At the r2SCAN+U level, CaMn<sub>2</sub>O<sub>2</sub>(PO<sub>4</sub>)<sub>2</sub> (Fddd) shows a cell volume per atom of 10.5 Å³ per atom.